Simulation summary

* Ru [P63/mmc], Si on Ru's site at the I1 stacking fault on (0001): DFT-r2SCAN (remark: this method missed its lab check) change in the fault energy per 1% of sites (estimated for a dilute random solution) -12.4 mJ/m²